Calculations on O-vacancy defect near the interface of an amorphous HfO2 film on amorphous In3GaZn2O8 (2.9 Å into the amorphous In3GaZn2O8 from interface 1, total charge 0, reaction: the O vacancy + H2 → 2 H on its cations) with r2SCAN+rVV10 (remark: one path at one site in one model; not checked against measurements) yield a reverse barrier of 1.14 eV.

With ωB97M-V//r2SCAN+rVV10, we obtain for the etch step *In + *OH + HCl(g) → *In-Cl + H2O(g) (HCl turning OH into H2O, with its Cl going to In; once the site has reacted with 1 HCl) on a-InGaZnO4 surface, no adsorbates (1.16 nm² cell) (remark: not checked against measurements; one patch of a glass that a learned potential made; other bonds change too; the reference surface relaxed to a lower form) a reverse barrier (from the adsorbed products) of 1.44 eV and an overall barrier (largest rise from any state to a later one, desorption included) of 1.33 eV.